Calculations on trigonal C2Si3Sn in P3m1 ((0001) in-plane biaxial strain of +0.75%) with HSE06 yield a calculated band gap of 0.0 eV.
Calculations on tetragonal tungsten bronze K2LaNb5O15 in P4/mbm ((001) in-plane biaxial strain of -2.4%) with AM05 yield a calculated band gap of 1.9 eV.
With rev-vdW-DF2, we obtain for orthorhombic Cl3F in Cmc21 a calculated band gap of 2.0 eV.
With sX-LDA, we obtain for monoclinic Cd3MgSe6Zn2 in Cm (biaxially strained by -1.5% in the (001) plane, cell otherwise fixed) a calculated band gap of 1.8 eV.